DFT results

We ran HSE06 on interstitial Cr in Pb2ZrTiO6 (R3m) (with the pure elements as reservoirs) (remark: a lower state may be missing; a hybrid suits this metal reservoir poorly; not checked against measurements) and found that its E_form at the VBM (q = 0) is 1.89 eV.

We ran r2SCAN+rVV10 with HSE06 band edges on Ni on Ga's site in GaAlSb2 (P-4m2) (an ordered alloy, in the growth that favours it most, with chemical potentials relative to the elements of -0.86 eV for Ni and -0.41 eV for Ga) (remark: not checked against measurements) and found that its E_form at the VBM (q = 0) is 2.09 eV, its E_form at the VBM (q = -1) is 2.50 eV, its E_form at the VBM (q = -2) is 3.51 eV and its energy of defect formation with the Fermi level at the gap centre is 1.95 eV.

When a potassium-on-gallium substitution (KGa) in GaAl7N8 (Cm, no. 8) (atomically ordered alloy, growth limit most favourable to defect formation, potassium and gallium chemical potentials of -0.18 and -0.27 eV, respectively, measured from the elements) is calculated with r2SCAN with HSE06 band edges + a polaron self-interaction correction (remark: not converged with the cell's size; not checked against measurements), the E_form at the VBM (q = -1) is 9.20 eV.

We ran r2SCAN with HSE06 band edges on an iron-on-zinc substitution (FeZn) in Zn4SeS3 (P-43m, no. 215) (atomically ordered alloy, growth limit most favourable to defect formation, iron and zinc chemical potentials of -0.34 and -1.19 eV, respectively, measured from the elements) (remark: not checked against measurements) and found that its E_form at the VBM (q = +1) is -0.72 eV, its E_form at the VBM (q = 0) is 0.27 eV, its E_form at the VBM (q = -1) is 2.98 eV and its energy of defect formation with the Fermi level at the gap centre is 0.27 eV.

We ran r2SCAN+rVV10 with HSE06 band edges on a lead-on-hafnium substitution (PbHf) in 1T-hafnium disulfide (best-case growth conditions for incorporation, μ_Pb = -1.27 eV and μ_Hf = -5.1 eV with the elemental standard states as zero) (remark: a lower state may be missing; not checked against measurements) and found that its E_form at the VBM (q = +1) is 2.65 eV and its E_form at the VBM (q = 0) is 1.93 eV.

We ran r2SCAN+rVV10 with HSE06 band edges on a silver-on-indium substitution (AgIn) in In3AlAs4 (P-43m, no. 215) (atomically ordered alloy, growth limit most favourable to defect formation, silver and indium chemical potentials of 0 and -0.72 eV, respectively, measured from the elements) (remark: not checked against measurements) and found that its E_form at the VBM (q = -1) is 2.11 eV, its E_form at the VBM (q = -2) is 2.95 eV and its energy of defect formation with the Fermi level at the gap centre is 1.59 eV.

We ran r2SCAN with HSE06 band edges on an erbium-on-aluminum substitution (ErAl) in InAl3P4 (P-43m, no. 215) (atomically ordered alloy, growth limit most favourable to defect formation, erbium and aluminum chemical potentials of -2.9 and -0.74 eV, respectively, measured from the elements) (remark: the guest's 4f shell is frozen; not checked against measurements) and found that its E_form at the VBM (q = 0) is 1.86 eV and its energy of defect formation with the Fermi level at the gap centre is 1.86 eV.

We ran r2SCAN+rVV10 with HSE06 band edges on a chlorine-on-selenium substitution (ClSe) in MgZnSe2 (P-4m2, no. 115) (atomically ordered alloy, growth limit most favourable to defect formation, chlorine and selenium chemical potentials of -2.7 and -1.66 eV, respectively, measured from the elements) (remark: not checked against measurements) and found that its E_form at the VBM (q = +1) is -1.02 eV, its E_form at the VBM (q = -1) is 5.04 eV and its energy of defect formation with the Fermi level at the gap centre is 0.45 eV.